When the band of the rock of NH2 bonded to Al (6 modes per cell) on NH₂/H-terminated AlN(10-10) (one NH₂ on each surface Al, one H on each surface N) (0.9 nm² cell) is calculated with r²SCAN+rVV10, the ω_harm (intensity-weighted mean) is 731 cm-1 and the harmonic wavenumber after deuteration (H → D) is 551 cm-1.